At the r2SCAN+U level, CaCrGe2O6 (P21/c) shows an electron density-of-states effective mass of 0.47 m_e, an effective DOS N_c (T = 300 K) of 8.2e+18 cm^-3, a ΔE to next CB (same spin) of 1.13 eV, an effective mass of holes of 15 m_e, a valence band DOS mass of 13 m_e and a N_V (300 K) of 1.2e+21 cm^-3.
At the r2SCAN+rVV10 level, C13H11ClF2N2O3 (P-1, no. 2) shows an electron density-of-states effective mass of 7.0 m_e, an effective DOS N_c (T = 300 K) of 4.6e+20 cm^-3, a gap to the next-higher conduction band of 0.37 eV, an effective mass of holes of 9.4 m_e, a valence band DOS mass of 9.0 m_e and a N_V (300 K) of 6.8e+20 cm^-3.
At the r2SCAN+U level, Mg2 O6 Ta1 V1 (R3, no. 146) shows an electron density-of-states effective mass of 16 m_e, an effective DOS N_c (T = 300 K) of 1.6e+21 cm^-3, a ΔE to next CB (same spin) of 0.77 eV, an effective mass of holes of 12 m_e, a valence band DOS mass of 11 m_e and a N_V (300 K) of 8.6e+20 cm^-3.
At the r2SCAN meta-GGA level, KTaO3 (Pm-3m) shows an electron density-of-states effective mass of 1.8 m_e, an effective DOS N_c (T = 300 K) of 6e+19 cm^-3, a gap to the next-higher conduction band of 0.00 eV, an effective mass of holes of 2.0 m_e, a valence band DOS mass of 7.6 m_e and a N_V (300 K) of 5.3e+20 cm^-3.
At the r2SCAN meta-GGA level, Cs2 H6 Na1 Sc1 (Fm-3m, no. 225) shows an electron density-of-states effective mass of 2.2 m_e, an effective DOS N_c (T = 300 K) of 8.1e+19 cm^-3, a gap to the next-higher conduction band of 0.33 eV, an effective mass of holes of 2.9 m_e, a valence band DOS mass of 11 m_e and a N_V (300 K) of 9.3e+20 cm^-3.
According to r2SCAN meta-GGA, NaLiScF5 (C2/c) has an electron density-of-states effective mass of 7.7 m_e, an effective DOS N_c (T = 300 K) of 5.4e+20 cm^-3, a gap to the next-higher conduction band of 0.03 eV, an effective mass of holes of 6.9 m_e, a valence band DOS mass of 6.6 m_e and a N_V (300 K) of 4.3e+20 cm^-3.
According to r2SCAN meta-GGA, Cs6PoO6 (R-3) has an electron density-of-states effective mass of 0.60 m_e, an effective DOS N_c (T = 300 K) of 1.2e+19 cm^-3, a gap to the next-higher conduction band of 1.41 eV, an effective mass of holes of 8.1 m_e, a valence band DOS mass of 15 m_e and a N_V (300 K) of 1.5e+21 cm^-3.
At the r2SCAN meta-GGA level, Ag5 Rb1 S3 (P-62c, no. 190) shows an electron density-of-states effective mass of 0.19 m_e, an effective DOS N_c (T = 300 K) of 2e+18 cm^-3, a gap to the next-higher conduction band of 0.70 eV, an effective mass of holes of 1.2 m_e, a valence band DOS mass of 2.0 m_e and a N_V (300 K) of 7.2e+19 cm^-3.
At the r2SCAN+rVV10 level, Au1 Rb1 Se3 Th1 (Cmcm, no. 63) shows an electron density-of-states effective mass of 0.35 m_e, an effective DOS N_c (T = 300 K) of 5.1e+18 cm^-3, a gap to the next-higher conduction band of 0.26 eV, an effective mass of holes of 0.85 m_e, a valence band DOS mass of 1.7 m_e and a N_V (300 K) of 5.6e+19 cm^-3.
According to r2SCAN+rVV10, Li1 O1 Tl1 (R-3m, no. 166) has an electron density-of-states effective mass of 3.4 m_e, an effective DOS N_c (T = 300 K) of 1.6e+20 cm^-3, a gap to the next-higher conduction band of 0.16 eV, an effective mass of holes of 1.1 m_e, a valence band DOS mass of 5.0 m_e and a N_V (300 K) of 2.8e+20 cm^-3.
At the r2SCAN meta-GGA level, Cs2CuHgF6 (I4/mmm) shows an electron density-of-states effective mass of 2.4 m_e, an effective DOS N_c (T = 300 K) of 9.1e+19 cm^-3, a ΔE to next CB (same spin) of 1.81 eV, an energy offset to the CBM of the other spin channel of 0.66 eV, an effective mass of holes of 4.1 m_e and a valence band DOS mass of 3.2 m_e.
At the r2SCAN meta-GGA level, Bi1 O5 V1 Zn1 (P2_1/c, no. 14) shows an electron density-of-states effective mass of 8.0 m_e, an effective DOS N_c (T = 300 K) of 5.7e+20 cm^-3, a gap to the next-higher conduction band of 0.00 eV, an effective mass of holes of 3.6 m_e, a valence band DOS mass of 5.2 m_e and a N_V (300 K) of 3e+20 cm^-3.
According to r2SCAN meta-GGA, Cu1 Li1 S3 U1 (Cmcm, no. 63) has an electron density-of-states effective mass of 2.5 m_e, an effective DOS N_c (T = 300 K) of 1e+20 cm^-3, a ΔE to next CB (same spin) of 0.28 eV, an energy offset to the CBM of the other spin channel of 1.01 eV, an effective mass of holes of 6.9 m_e and a valence band DOS mass of 6.8 m_e.
At the r2SCAN+U level, Li3Fe3O8 (C2/m) shows an electron density-of-states effective mass of 1.1 m_e, an effective DOS N_c (T = 300 K) of 2.9e+19 cm^-3, a ΔE to next CB (same spin) of 0.14 eV, an energy offset to the CBM of the other spin channel of 0.54 eV, an effective mass of holes of 1.9 m_e and a valence band DOS mass of 1.4 m_e.
At the r2SCAN+U level, Li5CoF8 (Cmmm) shows an electron density-of-states effective mass of 14 m_e, an effective DOS N_c (T = 300 K) of 1.3e+21 cm^-3, a gap to the next-higher conduction band of 0.01 eV, an effective mass of holes of 23 m_e, a valence band DOS mass of 28 m_e and a N_V (300 K) of 3.8e+21 cm^-3.
According to r2SCAN+rVV10, Li2 Se4 Sn1 Th1 (P2/m, no. 10) has an electron density-of-states effective mass of 1.1 m_e, an effective DOS N_c (T = 300 K) of 2.9e+19 cm^-3, a gap to the next-higher conduction band of 0.48 eV, an effective mass of holes of 0.58 m_e, a valence band DOS mass of 2.4 m_e and a N_V (300 K) of 9.4e+19 cm^-3.